Simulation summary

Within r²SCANh, La4Ti3O12 (P31c) is found to have a clamped-ion dielectric permittivity ε(∞) of 5.04, a wavenumber of the lowest optical phonon at the Γ point of 54 cm-1 and a maximum zone-center phonon frequency with LO-TO splitting of 777 cm-1.